DFT results

When the (100) surface of In2GaAs3 (space group I-4m2) (8.4 Å film) is calculated with DFT (PBEsol), the CBM depth below vacuum is 4.04 eV.
When HfZrN₂ (space group Pmma) is calculated with DFT (PBE), the DOS within ~0.4 eV of E_F is 0.260 states/eV per atom, the Voigt–Reuss–Hill shear modulus is 152.7 GPa, the Young's modulus (Voigt–Reuss–Hill average) is 381.9 GPa and the Voigt-Reuss-Hill Poisson ratio ν_VRH is 0.251.
When a (100) slab of TiTa (space group Cmmm) (9.7 Å thick film) is calculated with optB86b-vdW, the electron work function is 3.72 eV.
We ran DFT-LDA on an Al_Fe center in FeCoB₂ (space group Pmn2₁) (x_Al = 25%) and found that its DOS within ~0.4 eV of E_F is 0.541 states/eV per atom, its spin polarisation near the Fermi level is -9.03 %, its total magnetic moment per cell is 0.606 μB and its largest local magnetic moment (spin contribution) is 0.352 μB.